Simulation summary

Within a collision-limit estimate on PBE0-D3(BJ), the gas-phase reaction CoF2 → CoF + F (remark: not checked against measurements) is found to have a log10 of the upper limit to the high-pressure-limit rate constant (s⁻¹) at 200 °C of -40.8, a log10 of the upper limit to the high-pressure-limit rate constant (s⁻¹) at 300 °C of -30.8 and a log10 of the upper limit to the high-pressure-limit rate constant (s⁻¹) at 400 °C of -23.8.